Calculated properties

## Ni3In2Bi [P6/mmm, #191]
HSE results
energy of formation: -0.1 eV/atom

## KSbO2 [C2/c, #15]
MACE-MPA-0 (machine-learned potential) results
energy of formation: -1.7 eV/atom

## In3GaAl2Sb6 [Pmm2, #25]
DFT-LDA results
remark: doubtful: it includes the strain energy of another functional's geometry
energy of formation: -0.1 eV/atom

## Ti4NiPd [P4/mmm, #123]
r²SCAN+rVV10 results
energy of formation: -0.4 eV/atom

## ScYN2 [Cmmm, #65]
r²SCAN results
energy of formation: -2.1 eV/atom

## MgCd3SeTe3 [P3m1, #156]
DFT-LDA results
energy of formation: -0.5 eV/atom

## Na2LiRhH6 [P-3m1, #164]
r²SCAN results
energy of formation: -0.4 eV/atom

## HgGa4As4Te [R3m, #160]
PET-OMat-S (machine-learned potential) results
energy of formation: -0.2 eV/atom

## LiAg5Sb2O8 [P-4]
r²SCAN results
energy of formation: -0.8 eV/atom

## Cu2AgAl3 [P4/mmm, #123]
r²SCAN+rVV10 results
energy of formation: -0.1 eV/atom

## MnCoNi4 [Pmm2, #25]
rVV10 results
remark: doubtful: it includes the strain energy of another functional's geometry
energy of formation: 0.0 eV/atom

## LaAl2Sb [P4/mmm]
RPA@r²SCAN results
energy of formation: -0.5 eV/atom